DFT results

Calculations on a sheet of HfMoSn3Se10 (space group Cm) (2 layers) with rev-vdW-DF2 yield an energy of cleavage of 0.36 J/m2.

With r2SCAN+D3(BJ), we obtain for a 2D sheet of MgSb<sub>2</sub>F<sub>8</sub> (space group C2/m) (2-layer) an energy of cleavage of 0.36 J/m2.